formula	system	theory	remark	result
orthorhombic perovskite BaTiO₃ (010)/tetragonal CuAlSe₂ (110) interface	-	r2SCAN+rVV10	-	work of separation W_sep 1.33 J/m^2; minimum atom–atom distance between film and substrate 1.77 angstrom; interface dipole potential step ΔV -1.64 eV
cubic CoSi₂ (110)/tetragonal HgCdTe₂ (112) [zincblende (110)] interface	-	r2SCAN+rVV10	-	minimum atom–atom distance between film and substrate 2.44 angstrom; interface dipole potential step ΔV 0.47 eV
crystalline Cu₃Ni electrode on a-Al₂O₃, with 7 O/nm² at the interface	-	r2SCAN with HSE06 band edges	a learned potential made the glass; doubtful	Schottky barrier to the valence band 1.909 eV
TaSi₂/InP (001) interface	-	r2SCAN with HSE06 band edges	this method failed a lab check: a barrier's change between two contacts on one III–V crystal; this method failed a lab check: a barrier's change between two nitrides or other such compounds on Si or Ge	Schottky barrier to the conduction band 0.39 eV; Schottky barrier to the valence band 0.95 eV
W_Ti substitutional defect at the Si(001)/C49-TiSi₂(010) interface	0.84×10¹⁴ per cm²	r²SCAN	the contact is strongly strained; an idealized interface; this method failed its lab check	ΔE_seg from C49-TiSi₂ -0.90 eV
Pm-3m RuAl(100) on P63/m Si3N4(10-10)	-	r2SCAN+rVV10	-	minimum atom–atom distance between film and substrate 2.14 angstrom; interface dipole potential step ΔV -1.18 eV
Ru₃Ta electrode on a-HfO₂	-	r²SCAN	a learned potential made the glass; this method failed a lab check: effective work function on HfO₂	metal gate effective work function 4.153 eV
cubic Fe (100)/defect chalcopyrite ZnAl₂Se₄ (100) interface	-	r2SCAN+rVV10	this method failed a lab check: work of separation	work of separation W_sep 1.39 J/m^2
cubic La (100)/mullite-type Bi₂Al₄O₉ (010) interface	-	r2SCAN+rVV10	-	minimum atom–atom distance between film and substrate 2.21 angstrom; interface dipole potential step ΔV 0.26 eV
Ima2 Ca2Al2O5(010) on R-3 MgTiO3(10-14)	-	r2SCAN+rVV10	-	work of separation W_sep 2.36 J/m^2; minimum atom–atom distance between film and substrate 1.83 angstrom; interface dipole potential step ΔV 0.67 eV
Im-3m V(100) on P63/mmc Tm(0001)	-	r2SCAN+rVV10	-	work of separation W_sep 3.10 J/m^2; minimum atom–atom distance between film and substrate 2.79 angstrom; ΔΦ (V relative to Tm) 0.36 eV
PbF₂ (111) (fluorite structure)–Au (111) interface	-	r2SCAN+rVV10	this method failed a lab check: a work of adhesion's change between two substrates	work of separation W_sep 0.52 J/m^2; work of adhesion W_ad (at most 2γ_metal) 0.52 J/m^2; contact angle 125 degrees
Ru(0001) on YTaO4(−111) (M′-fergusonite structure)	-	r2SCAN+rVV10 with HSE06 band edges	-	Schottky barrier to the conduction band 1.96 eV
cubic YNiBi (110) on top of chalcopyrite AgGaTe₂ (101)	-	r2SCAN+rVV10 with HSE06 band edges	-	VBM of YNiBi relative to AgGaTe₂ 0.70 eV; CBM of YNiBi relative to AgGaTe₂ -0.14 eV
cubic InP (110) on top of tetragonal AlInAs₂ (100) [zincblende (110)], lattice match 3	-	HSE06	this method missed its lab check	VBM of InP relative to AlInAs₂ -0.26 eV; CBM of InP relative to AlInAs₂ -0.28 eV
1L h-BN/Sn (101) interface	-	r2SCAN+rVV10 with HSE06 band edges	-	Schottky barrier to the conduction band 2.738 eV; Schottky barrier to the valence band 2.883 eV